Simulation summary

| Compound | Space group | Case | Method | Result | experiment |
|---|---|---|---|---|---|
| Ir3ZnGa2 | P4/mmm | - | GGA-PBEsol | ΔEf -0.37 eV atom⁻¹ | - |
| MgZnO2 | P4/nmm | 2:2 superlattice | GGA-PBEsol | average κL at 300 K 13.08 W/m-K; κL perpendicular to c at 300 K 14.81 W/m-K; κL along the c axis at 300 K 9.621 W/m-K; mean κ_lat of the monoisotopic crystal at T = 300 K 13.31 W/m-K | - |
| cubic BAs | F-43m | -1% [001] uniaxial strain | HSE06 hybrid DFT | calculated energy band gap 1.66 eV | unstrained BAs (zincblende, F-43m): band gap 1.82 eV |
| CsLaIn2Br6 | R3 | - | evGW0@r2SCAN | calculated energy band gap 5.48 eV | - |